First-principles data

| Compound | Space group | Method | Remark | Result |
|---|---|---|---|---|
| intermetallic SnPb | P4/mmm | WC | doubtful: it includes the strain energy of another functional's geometry | mixing enthalpy (reference states: Pb and Sn, both in space group Fm-3m) 12.63 meV per atom |
| intermetallic SnPb$_3$ | Pm-3m | DFT (LDA) | doubtful | mixing enthalpy (reference states: Pb and Sn, both in space group Fm-3m) 9.748 meV per atom; shear sound speed (polycrystalline) 1.088 km/s; Debye temperature from elastic constants 120.3 K |